DFT results

At the r2SCAN shifted to the HSE06 gap level, cubic ZnFrF3 (Pm-3m, no. 221) shows a n(0) of 1.66, an electronic dielectric constant of 2.74, a real part of the complex refractive index at 589 nm of 1.67, a reciprocal dispersive power of 69, a direct absorption edge (α = 1 μm⁻¹) of 5.72 eV and a calculated absorption onset relative to the band gap of 0.22 eV.
According to r2SCAN+U shifted to the HSE06 gap, orthorhombic Mn4Mg3O7 (Immm, no. 71) has a n(0) of 1.94, an electronic dielectric constant of 3.74, a real part of the complex refractive index at 589 nm of 1.98, a zero-frequency electronic birefringence Δn(0) of 0.008, a refractive-index anisotropy at 589 nm of 0.009 and a reciprocal dispersive power of 33.
According to r2SCAN+rVV10 shifted to the HSE06 gap, triclinic C26H24CuN6O6 (P-1, no. 2) has a n(0) of 1.73, an electronic dielectric constant of 3.00, a real part of the complex refractive index at 589 nm of 1.77, a zero-frequency electronic birefringence Δn(0) of 0.347, a refractive-index anisotropy at 589 nm of 0.387 and a reciprocal dispersive power of 27.
At the r2SCAN+U+rVV10 shifted to the HSE06 gap level, triclinic Fe2SrTlBr8 (P1, no. 1) shows a n(0) of 1.92, an electronic dielectric constant of 3.69, a real part of the complex refractive index at 589 nm of 2.06, a zero-frequency electronic birefringence Δn(0) of 0.047, a refractive-index anisotropy at 589 nm of 0.118 and a direct absorption edge (α = 1 μm⁻¹) of 2.24 eV.
At the r2SCAN+rVV10 shifted to the HSE06 gap level, monoclinic C10H6O6 (C2/c, no. 15) shows a n(0) of 1.82, an electronic dielectric constant of 3.33, a real part of the complex refractive index at 589 nm of 1.92, a zero-frequency electronic birefringence Δn(0) of 0.483, a refractive-index anisotropy at 589 nm of 0.631 and a reciprocal dispersive power of 9.3.
According to r2SCAN+U shifted to the HSE06 gap, α-FeSO4 (Cmcm, no. 63) has a n(0) of 1.71, an electronic dielectric constant of 2.94, a real part of the complex refractive index at 589 nm of 1.73, a zero-frequency electronic birefringence Δn(0) of 0.020, a refractive-index anisotropy at 589 nm of 0.021 and a reciprocal dispersive power of 55.
At the r2SCAN+U shifted to the HSE06 gap level, NiAsO4 (I41md) shows a n(0) of 3.00, an electronic dielectric constant of 8.98, a real part of the complex refractive index at 589 nm of 4.10, a zero-frequency electronic birefringence Δn(0) of 0.059, a refractive-index anisotropy at 589 nm of 0.168 and a direct absorption edge (α = 1 μm⁻¹) of 1.55 eV.
According to r2SCAN+U shifted to the HSE06 gap, Li2CeYF8 (I-4) has a n(0) of 1.47, an electronic dielectric constant of 2.16, a real part of the complex refractive index at 589 nm of 1.47, a zero-frequency electronic birefringence Δn(0) of 0.017, a refractive-index anisotropy at 589 nm of 0.018 and a reciprocal dispersive power of 110.
At the r2SCAN+rVV10 shifted to the HSE06 gap level, triclinic C10H10MnN8O6 (P-1, no. 2) shows a n(0) of 1.72, an electronic dielectric constant of 2.95, a real part of the complex refractive index at 589 nm of 1.75, a zero-frequency electronic birefringence Δn(0) of 0.456, a refractive-index anisotropy at 589 nm of 0.494 and a reciprocal dispersive power of 34.
According to r2SCAN shifted to the HSE06 gap, rhombohedral La3AsO3 (R-3, no. 148) has a n(0) of 2.48, an electronic dielectric constant of 6.16, a real part of the complex refractive index at 589 nm of 2.55, a zero-frequency electronic birefringence Δn(0) of 0.028, a refractive-index anisotropy at 589 nm of 0.265 and a direct absorption edge (α = 1 μm⁻¹) of 1.49 eV.
At the r2SCAN shifted to the HSE06 gap+SOC level, monoclinic Tl5IF4 (C2/m, no. 12) shows a n(0) of 2.33, an electronic dielectric constant of 5.44, a real part of the complex refractive index at 589 nm of 2.55, a zero-frequency electronic birefringence Δn(0) of 0.226, a refractive-index anisotropy at 589 nm of 0.328 and a direct absorption edge (α = 1 μm⁻¹) of 2.65 eV.
At the r2SCAN+U shifted to the HSE06 gap level, SrMnF4 (Cmc21) shows a n(0) of 1.48, an electronic dielectric constant of 2.20, a real part of the complex refractive index at 589 nm of 1.49, a zero-frequency electronic birefringence Δn(0) of 0.017, a refractive-index anisotropy at 589 nm of 0.017 and a reciprocal dispersive power of 79.